Relaxed structures from a DFT study of Nb on Mg's site in MgZn3Se4 (P-43m)

They can include metastable forms and reference structures, such as a clean host or a free molecule. Learned potentials proposed many of the starting structures, and made any amorphous part.

A periodic cell (Mg5NbSe24Zn18, charge +3), relaxed in r2SCAN:
48
Lattice="-5.7376 -5.7376 5.7376 -5.7376 5.7376 5.7376 -5.7376 0 -11.4751" pbc="T T T"
Se -7.139 -1.393 -10.068
Se -7.219 1.49 -7.171
Zn -8.509 -2.784 -5.834
Mg -5.746 0.005 -5.687
Zn -8.536 2.809 -5.594
Se -10.068 -4.315 -4.332
Se -7.225 -1.49 -4.261
Se -10.009 1.438 -4.27
Se -12.961 -1.456 -4.248
Zn -2.968 -0.122 -2.956
Zn -8.592 -0.015 -2.851
Zn -11.564 -2.788 -2.772
Zn -11.326 2.804 -2.789
Zn -5.737 2.845 -2.842
Se -7.216 -4.266 -1.502
Se -9.983 -1.505 -1.481
Se -4.313 -1.46 -1.467
Se -12.908 1.486 -1.483
Se -7.225 1.474 -1.475
Se -10.013 4.294 -1.438
Zn -8.607 -2.917 -0.002
Mg -11.419 -0.002 -0.012
Mg -5.796 -0.002 0.005
Zn -8.605 2.854 -0.002
Se -7.199 4.297 1.433
Se -9.997 -4.268 1.497
Se -12.9 -1.46 1.461
Se -7.228 -1.507 1.476
Se -9.987 1.472 1.468
Se -4.306 1.487 1.476
Zn -5.644 -2.785 2.765
Zn -8.616 -0.014 2.845
Zn -11.473 2.841 2.836
Zn -5.871 2.823 2.785
Zn -2.939 0.13 2.937
Zn -14.239 -0.126 2.957
Se -4.246 -1.458 4.239
Se -7.146 -4.312 4.328
Se -9.989 -1.483 4.256
Se -7.194 1.442 4.256
Zn -8.667 2.81 5.578
Nb -5.74 -5.716 5.739
Mg -11.466 0.01 5.685
Mg -5.736 -0.013 5.731
Zn -8.707 -2.778 5.83
Se -9.986 1.495 7.163
Zn -8.529 0.133 8.522
Se -10.069 -1.386 10.065

A periodic cell (Mg5NbSe24Zn18, charge +1, atomic moments summing to 1.5 μB), relaxed in r2SCAN:
48
Lattice="-5.7376 -5.7376 5.7376 -5.7376 5.7376 5.7376 -5.7376 0 -11.4751" pbc="T T T"
Se -7.211 1.475 -7.2
Zn -8.57 -2.84 -5.769
Mg -5.735 0.003 -5.729
Zn -8.583 2.855 -5.699
Se -10.002 -4.262 -4.268
Se -7.207 -1.471 -4.271
Se -10.005 1.467 -4.27
Zn -8.603 -0.007 -2.868
Zn -2.905 -0.034 -2.9
Zn -5.736 2.86 -2.862
Zn -11.504 -2.841 -2.839
Zn -11.434 2.852 -2.846
Se -7.206 -4.265 -1.478
Se -10.001 -1.476 -1.474
Se -4.282 -1.465 -1.473
Se -12.934 1.473 -1.476
Se -7.211 1.468 -1.474
Se -10.003 4.277 -1.465
Zn -8.604 -2.877 -0.005
Mg -11.459 0.002 -0.004
Mg -5.752 0.002 -0.001
Zn -8.604 2.861 -0.004
Se -10.003 -4.264 1.471
Se -12.928 -1.466 1.466
Se -7.209 -1.478 1.468
Se -1.47 -1.466 1.47
Se -9.998 1.469 1.467
Se -4.276 1.474 1.47
Se -7.208 4.278 1.459
Zn -5.705 -2.841 2.832
Zn -5.775 2.856 2.839
Zn -14.304 -0.037 2.893
Zn -8.607 -0.007 2.861
Zn -2.897 0.034 2.895
Zn -11.473 2.859 2.855
Se -7.207 -4.262 4.262
Se -10.003 -1.47 4.265
Se -4.265 -1.466 4.264
Se -7.204 1.467 4.263
Nb -5.739 -5.726 5.737
Mg -11.475 0.003 5.724
Mg -5.737 0.005 5.735
Zn -8.627 2.856 5.691
Zn -8.639 -2.841 5.76
Se -7.208 -1.466 7.205
Se -9.997 1.476 7.194
Zn -8.575 0.033 8.574
Se -10.005 -1.462 10.003

A periodic cell (Mg5NbSe24Zn18, charge -1, atomic moments summing to 2.6 μB), relaxed in r2SCAN with forces of up to 0.10 eV/Å left:
48
Lattice="-5.7376 -5.7376 5.7376 -5.7376 5.7376 5.7376 -5.7376 0 -11.4751" pbc="T T T"
Se -7.242 1.476 -7.226
Nb -11.363 -5.336 -5.844
Zn -8.67 -2.96 -5.763
Mg -5.782 -0.01 -5.792
Zn -8.652 2.882 -5.75
Se -7.213 -1.487 -4.303
Se -10.02 1.462 -4.267
Se -9.843 -4.242 -4.06
Zn -2.974 -0.047 -2.963
Zn -5.752 -2.868 -2.866
Zn -8.601 -0.013 -2.899
Zn -11.528 2.894 -2.912
Zn -5.736 2.859 -2.89
Zn -11.457 -2.876 -2.835
Zn -14.349 -0.038 -2.836
Se -4.276 -1.49 -1.469
Se -12.93 1.45 -1.475
Se -7.205 1.463 -1.485
Se -10.019 4.23 -1.459
Se -7.149 -4.256 -1.388
Se -10.003 -1.429 -1.449
Zn -8.593 -2.824 0.007
Mg -11.486 0.009 0.023
Mg -5.731 0.004 -0.014
Zn -8.608 2.853 -0.001
Se -10.062 -4.256 1.38
Se -12.953 -1.478 1.476
Se -7.171 -1.457 1.476
Se -10.005 1.463 1.486
Se -4.269 1.464 1.458
Se -7.21 4.236 1.471
Zn -2.851 -0.057 2.824
Zn -5.706 -2.942 2.907
Zn -8.59 -0.013 2.875
Zn -5.712 2.862 2.901
Zn -14.263 -0.05 2.988
Se -7.392 -4.238 4.089
Se -10.035 -1.453 4.259
Se -4.261 -1.474 4.258
Se -7.206 1.46 4.281
Se -4.307 4.294 4.301
Zn -8.629 -2.884 5.706
Mg -5.732 -0.021 5.733
Mg -11.447 -0.008 5.796
Zn -8.556 2.901 5.772
Se -7.122 4.347 7.122
Se -7.2 -1.507 7.198
Se -9.96 1.458 7.213

A periodic cell (Mg5NbSe24Zn18, charge -3), relaxed in r2SCAN with forces of up to 0.11 eV/Å left:
48
Lattice="-5.7376 -5.7376 5.7376 -5.7376 5.7376 5.7376 -5.7376 0 -11.4751" pbc="T T T"
Zn -8.521 -0.013 -8.647
Se -7.252 1.438 -7.116
Zn -9.351 -3.601 -6.485
Mg -11.389 0.01 -5.669
Mg -5.688 0.033 -5.674
Zn -8.623 2.912 -5.742
Nb -10.936 -5.197 -5.193
Se -12.81 4.35 -4.317
Se -7.123 -1.385 -4.217
Se -9.929 1.479 -4.203
Se -9.598 -3.803 -3.835
Zn -12.249 -3.607 -3.62
Zn -9.338 5.008 -3.578
Zn -11.474 2.871 -2.879
Zn -5.782 -2.738 -2.753
Zn -8.507 -0.053 -2.765
Zn -14.371 -0.029 -2.801
Zn -2.787 0.051 -2.82
Se -12.861 1.424 -1.508
Se -7.152 -4.213 -1.42
Se -15.808 -1.377 -1.359
Se -9.987 -1.38 -1.404
Se -4.179 -1.395 -1.396
Se -7.123 1.527 -1.401
Se -10.018 4.182 -1.347
Zn -8.541 -2.765 -0.078
Mg -5.673 0.05 0.06
Mg -11.399 0.053 0.063
Zn -8.555 2.867 0.08
Se -9.884 -4.231 1.469
Se -12.831 -1.528 1.457
Se -7.194 -1.381 1.498
Se -4.212 1.547 1.489
Se -7.135 4.311 1.504
Se -9.988 1.558 1.585
Zn -11.399 -2.893 2.859
Zn -5.797 -2.839 2.887
Zn -8.576 0.07 2.913
Zn -5.68 2.929 2.943
Se -4.302 -1.37 4.172
Se -7.103 -4.307 4.346
Se -10.011 -1.408 4.265
Se -7.146 1.504 4.335
Zn -8.573 -2.844 5.643
Mg -11.453 0.107 5.751
Zn -8.528 2.941 5.81
Se -7.296 -1.372 7.141
Se -9.973 1.526 7.256

A periodic cell (Mg5NbSe24Zn18, charge -2, atomic moments summing to 0.7 μB), relaxed in r2SCAN:
48
Lattice="-5.7376 -5.7376 5.7376 -5.7376 5.7376 5.7376 -5.7376 0 -11.4751" pbc="T T T"
Zn -8.536 -0.001 -8.637
Se -7.257 1.477 -7.133
Zn -9.409 -3.599 -6.496
Mg -11.418 0.017 -5.689
Mg -5.744 0.022 -5.673
Zn -8.663 2.898 -5.736
Nb -10.997 -5.269 -5.256
Se -7.188 -1.434 -4.253
Se -12.836 4.359 -4.346
Se -9.948 1.472 -4.212
Se -9.565 -3.998 -3.821
Zn -12.236 -3.587 -3.666
Zn -11.457 2.901 -2.922
Zn -5.775 -2.752 -2.845
Zn -8.534 -0.074 -2.78
Zn -14.355 0.004 -2.797
Zn -2.793 0.034 -2.793
Se -10.033 -1.445 -1.47
Se -12.867 1.493 -1.515
Se -7.106 -4.257 -1.366
Se -15.823 -1.378 -1.375
Se -4.218 -1.436 -1.414
Se -7.161 1.516 -1.426
Se -9.997 4.252 -1.404
Zn -8.635 -2.783 -0.064
Mg -11.415 0.032 -0.009
Mg -5.695 0.043 0.034
Zn -8.583 2.869 0.05
Se -9.92 -4.261 1.477
Se -12.885 -1.49 1.459
Se -7.225 -1.41 1.451
Se -10.013 1.53 1.527
Se -4.22 1.53 1.463
Se -7.167 4.285 1.51
Zn -11.435 -2.903 2.841
Zn -5.828 -2.828 2.868
Zn -8.59 0.059 2.876
Zn -5.681 2.898 2.916
Zn -14.203 -0.127 3.001
Se -10.018 -1.429 4.229
Se -4.327 -1.37 4.162
Se -7.165 1.489 4.299
Se -7.1 -4.309 4.353
Zn -8.586 -2.843 5.631
Mg -11.396 0.014 5.812
Zn -8.542 2.905 5.78
Se -7.313 -1.364 7.132
Se -9.984 1.534 7.259

A periodic cell (Mg5NbSe24Zn18, atomic moments summing to 2.1 μB), relaxed in r2SCAN:
48
Lattice="-5.7376 -5.7376 5.7376 -5.7376 5.7376 5.7376 -5.7376 0 -11.4751" pbc="T T T"
Zn -8.67 0.035 -8.54
Se -7.189 1.464 -7.198
Zn -8.628 -2.883 -5.727
Mg -5.73 -0.004 -5.73
Zn -8.563 2.871 -5.733
Se -10.044 -4.303 -4.287
Se -7.216 -1.468 -4.276
Se -10.011 1.516 -4.265
Zn -11.473 -2.878 -2.88
Zn -5.743 -2.87 -2.88
Zn -8.609 0.01 -2.881
Zn -2.872 0.006 -2.862
Zn -11.496 2.9 -2.85
Se -7.211 -4.261 -1.475
Se -10.002 -1.465 -1.478
Se -4.283 -1.463 -1.48
Se -12.937 1.479 -1.46
Se -7.205 1.472 -1.475
Se -9.998 4.278 -1.468
Zn -8.606 -2.864 -0.002
Mg -11.462 0.003 -0.006
Mg -5.752 -0.009 0
Zn -8.604 2.868 -0.006
Se -10.002 -4.263 1.471
Se -12.929 -1.456 1.475
Se -7.21 -1.473 1.483
Se -1.552 -1.428 1.545
Se -10 1.474 1.469
Se -4.282 1.46 1.456
Se -7.217 4.282 1.462
Zn -5.748 2.863 2.827
Zn -11.465 -2.866 2.872
Zn -5.752 -2.885 2.897
Zn -14.345 0.006 2.863
Zn -8.602 0.008 2.878
Se -7.201 -4.296 4.31
Se -10.004 -1.46 4.275
Se -4.302 -1.476 4.304
Se -7.215 1.513 4.277
Zn -8.607 -2.871 5.743
Mg -11.481 0.007 5.731
Mg -5.733 0.039 5.733
Nb -5.672 5.551 5.663
Zn -8.636 2.899 5.755
Se -7.167 -1.468 7.167
Se -10.022 1.482 7.202
Zn -8.525 0.059 8.521
Se -9.851 -1.522 9.849

A periodic cell (Mg5NbSe24Zn18, charge +2, atomic moments summing to 0.8 μB), relaxed in r2SCAN:
48
Lattice="-5.7376 -5.7376 5.7376 -5.7376 5.7376 5.7376 -5.7376 0 -11.4751" pbc="T T T"
Zn -8.647 0.096 -8.562
Se -7.21 1.485 -7.18
Zn -8.539 -2.812 -5.801
Mg -5.735 0.007 -5.702
Zn -8.568 2.846 -5.651
Se -10.047 -4.262 -4.323
Se -7.214 -1.478 -4.266
Se -10 1.446 -4.273
Se -12.898 4.277 -4.31
Se -12.961 -1.459 -4.249
Zn -2.925 -0.081 -2.931
Zn -8.594 -0.012 -2.856
Zn -5.737 2.854 -2.851
Zn -11.528 -2.824 -2.813
Zn -11.382 2.827 -2.834
Se -7.222 -4.261 -1.498
Se -9.996 -1.489 -1.479
Se -4.292 -1.461 -1.472
Se -12.922 1.479 -1.481
Se -7.215 1.47 -1.472
Se -10.014 4.282 -1.453
Zn -8.605 -2.883 -0.005
Mg -11.441 -0.001 -0.008
Mg -5.769 -0.002 0.002
Zn -8.605 2.858 -0.004
Se -7.197 4.283 1.447
Se -9.989 -4.261 1.491
Se -12.918 -1.459 1.467
Se -7.214 -1.491 1.473
Se -9.994 1.47 1.465
Se -4.29 1.481 1.473
Zn -5.679 -2.82 2.806
Zn -8.615 -0.013 2.848
Zn -5.827 2.83 2.827
Zn -11.472 2.852 2.844
Zn -14.287 -0.081 2.925
Se -4.245 -1.459 4.241
Se -7.161 -4.262 4.314
Se -9.996 -1.477 4.261
Se -7.208 1.444 4.265
Se -4.319 4.283 4.309
Zn -8.641 2.84 5.643
Nb -5.741 -5.727 5.739
Mg -11.476 0.007 5.697
Mg -5.735 -0.011 5.733
Zn -8.669 -2.814 5.793
Se -9.999 1.483 7.177
Zn -8.559 0.091 8.552

A periodic cell (Mg5NbSe24Zn18, charge -1, atomic moments summing to 2.6 μB), relaxed in r2SCAN:
48
Lattice="-5.7376 -5.7376 5.7376 -5.7376 5.7376 5.7376 -5.7376 0 -11.4751" pbc="T T T"
Se -7.072 -1.329 -10.098
Zn -8.544 -0.005 -8.662
Se -7.255 1.489 -7.162
Zn -8.989 -3.236 -5.946
Nb -11.151 -5.308 -5.723
Mg -11.446 0.005 -5.745
Mg -5.817 -0.035 -5.714
Zn -8.676 2.909 -5.732
Se -7.299 -1.554 -4.347
Se -10.011 1.478 -4.248
Se -9.832 -4.18 -3.821
Zn -5.791 -2.813 -2.892
Zn -14.32 -0.026 -2.881
Zn -8.57 -0.046 -2.914
Zn -2.902 -0.007 -2.938
Zn -11.504 2.93 -2.909
Zn -5.734 2.864 -2.88
Zn -11.52 -2.805 -2.736
Se -4.26 -1.458 -1.492
Se -12.911 1.455 -1.513
Se -7.202 1.46 -1.485
Se -7.109 -4.253 -1.362
Se -10.007 -1.388 -1.4
Se -10.028 4.219 -1.39
Zn -8.609 -2.856 -0.001
Mg -5.715 0.011 -0.019
Zn -8.605 2.817 0.024
Mg -11.502 0.051 0.054
Se -10.047 -4.265 1.416
Se -7.204 -1.436 1.447
Se -4.245 1.474 1.44
Se -12.964 -1.457 1.503
Se -10.01 1.476 1.526
Se -7.194 4.252 1.452
Zn -5.729 -2.869 2.844
Zn -8.585 0.001 2.889
Zn -5.713 2.868 2.865
Zn -14.247 -0.089 3.095
Se -7.228 -4.288 4.147
Se -4.273 -1.422 4.2
Se -9.997 -1.474 4.268
Se -7.189 1.487 4.279
Zn -8.569 -2.917 5.678
Mg -11.39 0.002 5.807
Zn -8.526 2.967 5.752
Se -7.176 -1.504 7.172
Se -9.923 1.513 7.203
Se -10.034 -1.427 9.985

A periodic cell (Mg11NbSe48Zn36, charge +3), relaxed in r2SCAN:
96
Lattice="5.7376 11.4751 5.7376 5.7376 5.7376 -11.4751 -5.7376 11.4751 -5.7376" pbc="T T T"
Zn 0.14 14.258 -14.237
Se 1.477 15.756 -12.902
Mg -0.003 11.482 -11.476
Zn -2.828 14.398 -11.494
Zn 2.854 20.066 -11.461
Zn 2.901 14.343 -11.429
Mg 0.004 17.226 -11.433
Zn 2.772 8.711 -11.349
Se 4.27 10.054 -10.005
Se 1.467 12.948 -10.009
Se -1.464 15.754 -9.991
Se 4.273 15.774 -9.997
Se 1.468 18.692 -9.994
Se 4.271 21.469 -10.016
Zn -2.78 11.611 -8.702
Zn -0.017 8.66 -8.567
Zn 2.86 11.522 -8.573
Zn 5.706 14.346 -8.616
Zn 0.046 14.384 -8.616
Zn 2.862 17.227 -8.599
Zn 5.715 20.072 -8.599
Zn 2.88 22.937 -8.629
Zn 2.775 5.874 -8.518
Zn 5.615 8.707 -8.509
Se 4.266 7.216 -7.168
Se 1.486 10.016 -7.204
Se 7.215 9.993 -7.225
Se -1.429 12.953 -7.212
Se 4.277 12.959 -7.192
Se 1.473 15.767 -7.193
Se 7.178 15.763 -7.198
Se 4.25 18.702 -7.197
Se 1.47 21.503 -7.227
Se 7.216 21.469 -7.21
Se 4.27 24.438 -7.23
Zn 8.523 14.263 -5.858
Zn -2.769 14.447 -5.865
Zn 2.841 20.104 -5.761
Mg 0 5.744 -5.743
Zn 2.861 8.647 -5.692
Nb -5.735 11.477 -5.736
Mg 0.045 11.489 -5.737
Mg 5.751 11.484 -5.742
Zn 2.862 14.356 -5.74
Mg -0.002 17.223 -5.727
Mg 5.691 17.229 -5.737
Zn -2.762 8.518 -5.602
Se 1.468 7.21 -4.273
Se -1.424 10.016 -4.266
Se 4.285 10.03 -4.266
Se -4.336 12.891 -4.339
Se 1.482 12.955 -4.272
Se 7.232 12.971 -4.27
Se -1.484 15.73 -4.263
Se 4.25 15.765 -4.269
Se 10.076 15.816 -4.322
Se 7.158 18.701 -4.262
Se 4.239 21.492 -4.259
Se 1.472 18.709 -4.248
Zn 0.128 2.973 -2.966
Zn -0.115 20.002 -2.959
Zn 2.905 5.786 -2.88
Zn 5.738 8.618 -2.878
Zn 2.878 11.49 -2.878
Zn 0.015 14.329 -2.884
Zn 5.72 14.366 -2.902
Zn 2.847 17.199 -2.86
Zn -2.828 5.734 -2.831
Zn 0.047 8.605 -2.839
Zn -2.77 11.363 -2.778
Se 1.472 4.317 -1.47
Se -1.465 7.233 -1.466
Se 4.285 7.223 -1.462
Se 1.479 10.036 -1.468
Se -1.485 12.959 -1.487
Se 4.281 12.965 -1.491
Se 1.462 15.731 -1.468
Se 7.218 15.754 -1.5
Se -1.468 18.652 -1.474
Se 4.247 18.699 -1.471
Se 1.416 21.551 -1.4
Mg 0.007 5.79 0.005
Zn 2.859 8.61 -0.033
Mg 0.001 11.492 -0.001
Mg 5.739 11.492 -0.049
Zn 2.878 14.333 -0.025
Mg 0 17.178 -0.001
Se 4.278 10.026 1.439
Se 7.214 12.963 1.418
Se 1.474 7.244 1.473
Se 1.486 12.964 1.484
Se 4.268 15.73 1.477
Se 1.475 18.646 1.475
Zn 2.836 5.737 2.833
Zn 2.776 11.367 2.776
Se 4.342 12.891 4.34

A periodic cell (Mg11NbSe48Zn36, charge +1, atomic moments summing to 1.5 μB), relaxed in r2SCAN:
96
Lattice="5.7376 11.4751 5.7376 5.7376 5.7376 -11.4751 -5.7376 11.4751 -5.7376" pbc="T T T"
Nb 0.001 17.211 -17.209
Zn 0.045 14.323 -14.308
Se 1.473 15.753 -12.931
Zn 2.873 14.342 -11.463
Zn -2.853 14.355 -11.48
Mg -0.001 17.215 -11.463
Zn 2.859 20.071 -11.469
Zn 2.843 8.65 -11.428
Se 4.271 10.03 -10.002
Se 1.464 12.943 -10.012
Se -1.468 15.747 -10.003
Se 4.268 15.749 -10.008
Se 1.463 18.682 -10.002
Se 4.268 21.474 -10.01
Zn 2.843 5.787 -8.568
Zn -0.007 8.618 -8.59
Zn 5.698 8.649 -8.573
Zn -2.831 11.524 -8.631
Zn 2.858 11.491 -8.598
Zn 5.723 14.343 -8.613
Zn 0.014 14.353 -8.614
Zn 2.863 17.21 -8.611
Zn 5.727 20.075 -8.603
Zn 2.871 22.942 -8.616
Se 4.271 7.216 -7.19
Se 1.471 10.009 -7.205
Se 7.21 10.005 -7.209
Se 4.27 12.945 -7.206
Se -1.453 12.954 -7.203
Se 1.468 15.747 -7.205
Se 7.195 15.75 -7.205
Se 4.262 18.682 -7.206
Se 1.469 21.485 -7.213
Se 7.21 21.476 -7.206
Se 4.272 24.425 -7.216
Zn 8.574 14.318 -5.775
Zn -2.836 14.386 -5.775
Zn -2.833 8.586 -5.692
Zn 2.859 8.616 -5.723
Mg 0.012 11.477 -5.738
Mg 5.739 11.478 -5.736
Zn 2.867 14.342 -5.744
Mg 0.001 17.215 -5.735
Mg 5.725 17.217 -5.733
Zn 2.864 20.085 -5.748
Mg 5.734 22.949 -5.74
Se 1.462 7.206 -4.273
Se -1.457 10.016 -4.264
Se 4.269 10.01 -4.269
Se 1.473 12.944 -4.274
Se -4.274 12.955 -4.272
Se 7.211 12.953 -4.268
Se -1.472 15.743 -4.264
Se 4.262 15.747 -4.268
Se 10.007 15.75 -4.264
Se 1.469 18.69 -4.263
Se 7.195 18.691 -4.264
Se 4.261 21.484 -4.263
Zn 0.046 2.913 -2.893
Zn -2.853 5.733 -2.853
Zn 2.876 5.754 -2.878
Zn 0.01 8.604 -2.865
Zn 5.73 8.605 -2.869
Zn 2.864 11.472 -2.874
Zn 0.005 14.333 -2.878
Zn 5.726 14.347 -2.873
Zn 2.859 17.205 -2.865
Zn -0.038 20.056 -2.9
Zn -2.839 11.451 -2.838
Se 1.473 4.292 -1.466
Se -1.468 7.216 -1.467
Se 4.269 7.207 -1.467
Se 1.466 10.011 -1.47
Se -1.472 12.95 -1.472
Se 4.269 12.944 -1.475
Se 1.464 15.737 -1.469
Se 7.212 15.746 -1.476
Se -1.47 18.673 -1.469
Se 4.258 18.687 -1.465
Se 1.472 21.489 -1.466
Mg 0 5.758 0.001
Zn 2.862 8.606 -0.014
Mg 0.002 11.48 0.002
Mg 5.741 11.479 -0.012
Zn 2.871 14.337 -0.009
Mg 0.002 17.204 0.002
Mg 5.735 17.211 -0.003
Se 1.467 7.217 1.467
Se 4.269 10.013 1.458
Se 1.475 12.949 1.476
Se 7.211 12.953 1.458
Se 4.269 15.738 1.473
Se 1.475 18.673 1.475
Zn 2.841 11.443 2.842
Zn 2.855 5.739 2.856
Se 4.277 12.952 4.278

A periodic cell (Mg11NbSe48Zn36, atomic moments summing to 2.1 μB), relaxed in r2SCAN:
96
Lattice="5.7376 11.4751 5.7376 5.7376 5.7376 -11.4751 -5.7376 11.4751 -5.7376" pbc="T T T"
Se 1.389 18.681 -15.749
Zn -0.035 14.395 -14.357
Zn 2.855 11.495 -14.337
Zn 2.834 17.241 -14.347
Se 4.266 12.959 -12.939
Se 1.458 15.759 -12.943
Se 4.256 18.694 -12.947
Se 4.268 24.446 -12.926
Zn 2.848 8.622 -11.462
Mg 0.015 11.503 -11.51
Mg 5.732 11.483 -11.47
Zn 2.863 14.36 -11.479
Mg -0.009 17.223 -11.47
Mg 5.732 17.231 -11.469
Zn 2.862 20.099 -11.476
Se 4.253 10.026 -10.004
Se 1.465 12.957 -10.012
Se 7.204 12.955 -10.004
Se -1.478 15.75 -10.004
Se 4.266 15.754 -10.009
Se 1.464 18.694 -10.005
Se 7.21 18.688 -9.994
Se 4.266 21.496 -10.011
Se 7.192 24.446 -9.996
Zn -2.794 11.539 -8.67
Zn 2.848 5.787 -8.574
Zn -0.015 8.617 -8.602
Zn 5.705 8.627 -8.594
Zn 2.858 11.485 -8.609
Zn 8.597 11.498 -8.582
Zn 0.007 14.36 -8.612
Zn 5.729 14.352 -8.609
Zn 2.865 17.224 -8.613
Zn 8.608 17.233 -8.57
Zn 5.727 20.092 -8.613
Zn 2.861 22.962 -8.612
Se 4.253 7.235 -7.173
Se 1.46 10.017 -7.201
Se 7.199 10.024 -7.196
Se 4.267 12.947 -7.207
Se -1.466 12.97 -7.193
Se 1.475 15.748 -7.213
Se 7.199 15.75 -7.203
Se 4.273 18.683 -7.212
Se 1.468 21.487 -7.21
Se 7.2 21.491 -7.22
Se 4.258 24.444 -7.219
Se 10.014 18.669 -7.123
Zn 2.872 20.081 -5.751
Mg 0.01 5.713 -5.706
Zn -2.796 8.56 -5.686
Zn 2.857 8.633 -5.707
Mg 0.002 11.487 -5.736
Mg 5.742 11.496 -5.727
Zn -2.906 14.341 -5.714
Zn 2.87 14.343 -5.742
Zn 8.618 14.394 -5.71
Mg -0.017 17.19 -5.749
Mg 5.737 17.217 -5.731
Se 1.459 7.219 -4.252
Se -1.466 10.032 -4.25
Se 4.271 10.028 -4.254
Se 1.465 12.959 -4.265
Se 7.213 12.972 -4.264
Se 4.265 15.745 -4.268
Se -1.493 15.752 -4.255
Se 10.009 15.849 -4.274
Se 1.468 18.655 -4.305
Se 7.186 18.7 -4.26
Se 4.302 21.494 -4.312
Zn 2.856 5.733 -2.862
Zn 5.726 8.604 -2.861
Zn 2.865 11.492 -2.865
Zn 5.724 14.348 -2.858
Zn -0.011 14.358 -2.868
Zn 2.863 17.214 -2.872
Zn -0.031 20.043 -2.923
Zn 0.004 8.628 -2.848
Se 1.671 21.307 -1.651
Se 1.456 4.27 -1.462
Se 4.259 7.207 -1.463
Se 1.469 10.028 -1.458
Se 4.265 12.95 -1.456
Se 7.202 15.744 -1.461
Se 1.462 15.753 -1.466
Se 4.3 18.645 -1.46
Nb 0.188 22.77 -0.178
Zn 2.861 8.616 -0.001
Mg 5.739 11.474 0.002
Zn 2.859 14.353 0.003
Zn 8.589 14.35 0.006
Mg 0.003 17.231 0.003
Se 4.257 10.023 1.475
Se 7.189 12.956 1.477
Se 4.251 15.741 1.492
Zn 5.704 14.332 2.906

A periodic cell (Mg11NbSe48Zn36, charge +2, atomic moments summing to 0.8 μB), relaxed in r2SCAN:
96
Lattice="5.7376 11.4751 5.7376 5.7376 5.7376 -11.4751 -5.7376 11.4751 -5.7376" pbc="T T T"
Nb 0.004 17.208 -17.206
Se 1.419 18.689 -15.791
Zn 0.079 14.286 -14.279
Se 1.468 15.754 -12.925
Mg -0.005 11.47 -11.467
Zn -2.837 14.362 -11.484
Zn 2.882 14.351 -11.451
Zn 2.854 20.069 -11.467
Zn 2.813 8.671 -11.395
Mg -0.006 17.214 -11.448
Se 4.268 10.041 -10.007
Se 1.466 12.945 -10.012
Se -1.473 15.746 -9.993
Se 4.268 15.765 -10.005
Se 1.461 18.683 -10.002
Se 4.27 21.467 -10.012
Zn -2.816 11.559 -8.658
Zn 8.55 17.149 -8.66
Zn 2.815 5.821 -8.55
Zn -0.01 8.626 -8.574
Zn 2.865 11.507 -8.587
Zn 5.716 14.35 -8.618
Zn 0.024 14.36 -8.616
Zn 2.857 17.216 -8.604
Zn 5.721 20.071 -8.597
Zn 2.873 22.935 -8.623
Zn 5.659 8.678 -8.548
Se 4.268 7.212 -7.187
Se 1.481 10.009 -7.21
Se 7.208 10.001 -7.216
Se -1.452 12.949 -7.206
Se 4.275 12.956 -7.202
Se 1.465 15.751 -7.201
Se 7.187 15.76 -7.204
Se 4.253 18.691 -7.199
Se 1.468 21.49 -7.22
Se 7.211 21.472 -7.203
Se 4.273 24.418 -7.219
Zn 8.547 14.299 -5.81
Zn -2.812 14.415 -5.814
Zn -2.805 8.549 -5.659
Zn 2.859 8.623 -5.713
Mg 0.026 11.477 -5.744
Mg 5.74 11.479 -5.742
Zn 2.863 14.346 -5.744
Mg -0.005 17.215 -5.736
Mg 5.705 17.221 -5.734
Zn 2.845 20.089 -5.749
Se 1.462 7.207 -4.271
Se -1.451 10.017 -4.271
Se 4.274 10.014 -4.272
Se 1.473 12.946 -4.276
Se 7.22 12.956 -4.274
Se -1.48 15.738 -4.266
Se 10.052 15.75 -4.301
Se 4.255 15.753 -4.268
Se 1.461 18.692 -4.254
Se 7.18 18.69 -4.263
Se 4.242 21.481 -4.25
Zn 0.08 2.933 -2.924
Zn 2.888 5.77 -2.872
Zn 0.022 8.613 -2.857
Zn 5.731 8.608 -2.874
Zn 2.869 11.478 -2.88
Zn 0.008 14.331 -2.883
Zn 5.724 14.351 -2.89
Zn 2.851 17.198 -2.864
Zn -0.076 20.036 -2.928
Zn -2.839 5.733 -2.839
Zn -2.812 11.409 -2.811
Se 1.468 4.303 -1.469
Se -1.468 7.232 -1.468
Se 4.273 7.218 -1.462
Se 1.469 10.026 -1.47
Se -1.484 12.95 -1.484
Se 4.274 12.952 -1.484
Se 1.462 15.729 -1.467
Se 7.223 15.742 -1.493
Se -1.474 18.664 -1.472
Se 4.255 18.681 -1.465
Se 1.432 21.487 -1.423
Mg 0 5.779 0
Zn 2.856 8.612 -0.022
Mg 0.001 11.487 0.001
Mg 5.739 11.483 -0.031
Zn 2.877 14.334 -0.015
Mg -0.001 17.191 -0.001
Mg 5.744 17.208 -0.005
Se 7.211 12.953 1.443
Se 1.469 7.231 1.469
Se 4.269 10.023 1.45
Se 1.483 12.954 1.484
Se 4.272 15.734 1.474
Se 1.477 18.653 1.476
Zn 2.845 5.739 2.846
Se 4.323 12.943 4.322
